First-principles data

Sc6Co5Zn in Immm was studied in DFT-r2SCAN, where its states at the Fermi level per eV per atom of its element (Sc 3d) equals 0.44, its states at the Fermi level per eV per atom of its element (Co 3d) equals 0.19 and its states at the Fermi level per eV per atom of its element (Zn 3d) equals 0.018. Within DFT-r2SCAN, Ac3I2O10 in I4/mmm is found to have a states at the Fermi level per eV per atom of its element (Ac 6d) of 0.010, a states at the Fermi level per eV per atom of its element (Ac 5f) of 0.012, a states at the Fermi level per eV per atom of its element (I 5p) of 0.076 and a states at the Fermi level per eV per atom of its element (O 2p) of 0.12. Within DFT-r2SCAN, VNi3Rh in Cm is found to have a states at the Fermi level per eV per atom of its element (V 3d) of 1.18, a states at the Fermi level per eV per atom of its element (Ni 3d) of 1.03 and a states at the Fermi level per eV per atom of its element (Rh 4d) of 0.78. SrAu4Zn2Al in R-3m was studied in DFT-r2SCAN, where its states at the Fermi level per eV per atom of its element (Sr 4d) equals 0.61, its states at the Fermi level per eV per atom of its element (Au 5d) equals 0.079, its states at the Fermi level per eV per atom of its element (Zn 3d) equals 0.007 and its states at the Fermi level per eV per atom of its element (Al 3p) equals 0.52. CsNa4Cu3F12 in Im-3 was studied in DFT-r2SCAN, where its states at the Fermi level per eV per atom of its element (Cu 3d) equals 2.32 and its states at the Fermi level per eV per atom of its element (F 2p) equals 0.65. Within DFT-r2SCAN, CaPdAl in Pbcm is found to have a states at the Fermi level per eV per atom of its element (Ca 3d) of 0.33, a states at the Fermi level per eV per atom of its element (Pd 4d) of 0.10 and a states at the Fermi level per eV per atom of its element (Al 3p) of 0.40. Within DFT-r2SCAN, Ca6Au3Zn in P21/m is found to have a states at the Fermi level per eV per atom of its element (Ca 3d) of 0.52, a states at the Fermi level per eV per atom of its element (Au 5d) of 0.032 and a states at the Fermi level per eV per atom of its element (Zn 3d) of 0.006. Within DFT-r2SCAN, TiNbPd14 in P4/mmm is found to have a states at the Fermi level per eV per atom of its element (Ti 3d) of 0.68, a states at the Fermi level per eV per atom of its element (Nb 4d) of 0.94 and a states at the Fermi level per eV per atom of its element (Pd 4d) of 0.76. CsCr2TiO8 in C2/m was studied in r2SCAN+U, where its states at the Fermi level per eV per atom of its element (Cr 3d) equals 0.43, its states at the Fermi level per eV per atom of its element (Ti 3d) equals 0.33 and its states at the Fermi level per eV per atom of its element (O 2p) equals 0.074. Within DFT-r2SCAN, Ni4AlSi3 in R3 is found to have a states at the Fermi level per eV per atom of its element (Ni 3d) of 0.26, a states at the Fermi level per eV per atom of its element (Al 3p) of 0.15 and a states at the Fermi level per eV per atom of its element (Si 3p) of 0.15. Gd2Rh2Cd in Immm was studied in DFT-r2SCAN, where its states at the Fermi level per eV per atom of its element (Gd 5d) equals 0.61, its states at the Fermi level per eV per atom of its element (Gd 4f) equals 0.025, its states at the Fermi level per eV per atom of its element (Rh 4d) equals 0.38 and its states at the Fermi level per eV per atom of its element (Cd 4d) equals 0.014. Within DFT-r2SCAN, V4Ru5Ga in P4/mmm is found to have a states at the Fermi level per eV per atom of its element (V 3d) of 1.33, a states at the Fermi level per eV per atom of its element (Ru 4d) of 0.48, a states at the Fermi level per eV per atom of its element (Ga 4s) of 0.011 and a states at the Fermi level per eV per atom of its element (Ga 4p) of 0.062. Ir5In2Sn5 in I4mm was studied in DFT-r2SCAN, where its states at the Fermi level per eV per atom of its element (Ir 5d) equals 0.67, its states at the Fermi level per eV per atom of its element (In 5s) equals 0.062, its states at the Fermi level per eV per atom of its element (In 5p) equals 0.27, its states at the Fermi level per eV per atom of its element (Sn 5s) equals 0.069 and its states at the Fermi level per eV per atom of its element (Sn 5p) equals 0.32. BaInGa2Sn in Imm2 was studied in DFT-r2SCAN, where its states at the Fermi level per eV per atom of its element (Sn 5p) equals 0.13. Tb6FeSb2 in P-62m was studied in r2SCAN+rVV10, where its states at the Fermi level per eV per atom of its element (Tb 5d) equals 0.87, its states at the Fermi level per eV per atom of its element (Fe 3d) equals 0.51, its states at the Fermi level per eV per atom of its element (Sb 5s) equals 0.012 and its states at the Fermi level per eV per atom of its element (Sb 5p) equals 0.13. Ni3CuGe2 in Imma was studied in DFT-r2SCAN, where its states at the Fermi level per eV per atom of its element (Ni 3d) equals 0.52, its states at the Fermi level per eV per atom of its element (Cu 3d) equals 0.11, its states at the Fermi level per eV per atom of its element (Ge 4s) equals 0.072 and its states at the Fermi level per eV per atom of its element (Ge 4p) equals 0.29. Ca2Ni3RhGa4 in P-4m2 was studied in DFT-r2SCAN, where its states at the Fermi level per eV per atom of its element (Ca 3d) equals 0.32, its states at the Fermi level per eV per atom of its element (Ni 3d) equals 0.41, its states at the Fermi level per eV per atom of its element (Rh 4d) equals 0.30, its states at the Fermi level per eV per atom of its element (Ga 4s) equals 0.055 and its states at the Fermi level per eV per atom of its element (Ga 4p) equals 0.42. Within DFT-r2SCAN, Pt4GeSi in P4/mmm is found to have a states at the Fermi level per eV per atom of its element (Pt 5d) of 0.17, a states at the Fermi level per eV per atom of its element (Ge 4s) of 0.051, a states at the Fermi level per eV per atom of its element (Ge 4p) of 0.22 and a states at the Fermi level per eV per atom of its element (Si 3p) of 0.21. SrAg2Al in Pnma was studied in DFT-r2SCAN, where its states at the Fermi level per eV per atom of its element (Sr 4d) equals 0.37, its states at the Fermi level per eV per atom of its element (Ag 4d) equals 0.041 and its states at the Fermi level per eV per atom of its element (Al 3p) equals 0.52. Ba3SrAu in Cm was studied in DFT-r2SCAN, where its states at the Fermi level per eV per atom of its element (Ba 5d) equals 0.80, its states at the Fermi level per eV per atom of its element (Sr 4d) equals 0.58 and its states at the Fermi level per eV per atom of its element (Au 5d) equals 0.030. La3CS2 in C2/c was studied in DFT-r2SCAN, where its states at the Fermi level per eV per atom of its element (La 5d) equals 0.46, its states at the Fermi level per eV per atom of its element (La 4f) equals 0.073, its states at the Fermi level per eV per atom of its element (C 2p) equals 0.14 and its states at the Fermi level per eV per atom of its element (S 3p) equals 0.043. Mg3Pd2Al9 in Immm was studied in DFT-r2SCAN, where its states at the Fermi level per eV per atom of its element (Pd 4d) equals 0.14 and its states at the Fermi level per eV per atom of its element (Al 3p) equals 0.28. Within DFT-r2SCAN, Tb2Ti3Si4 in P4_12_12 is found to have a states at the Fermi level per eV per atom of its element (Tb 5d) of 0.60, a states at the Fermi level per eV per atom of its element (Ti 3d) of 1.16 and a states at the Fermi level per eV per atom of its element (Si 3p) of 0.11. MgZr2Ag in P4mm was studied in DFT-r2SCAN, where its states at the Fermi level per eV per atom of its element (Zr 4d) equals 0.71 and its states at the Fermi level per eV per atom of its element (Ag 4d) equals 0.033.